First-principles data

ZnPd2MgSr [I-4m2]; r²SCAN; volume per atom 20.8 Å3/atom
AlIr6Mg5 [Immm]; vdW-DF-cx; volume per atom 14.5 Å3/atom